Calculations on a hydroxyl's H at an O vacancy holding two H (charge +2) in amorphous InZnO_x (In/Zn = 2/1) with r²SCAN (remark: such values missed their lab check, which had only other elements; a learned potential made the glass; some sites include a lasting rearrangement of the glass) yield an avg. absolute ²H QCC (C_Q, 8 sites) of 0.248 MHz, a magnitude of the ²H NQCC C_Q, lowest of 8 sites of 0.139 MHz, a magnitude of the ²H NQCC C_Q, highest of 8 sites of 0.304 MHz and a SD (1σ) of abs(C_Q) for ²H over 8 sites of 0.054 MHz.